{"compound": "a-InGaZnO₄ cooled at a rate of 3 × 10¹² K/s", "system": "Ga atom (bonded to 4 O; 3.03 Å from the defect) at interstitial H (charge +1; as a hydroxyl; nearest metals Ga at 2.3 Å, Ga at 2.4 Å, In at 2.6 Å, Ga at 3.0 Å and Ga at 3.0 Å)", "method": "HSE06 on r2SCAN geometries", "remark": "such values missed their lab check; a learned potential made the glass", "⁷¹Ga C_Q [MHz]": -12.3}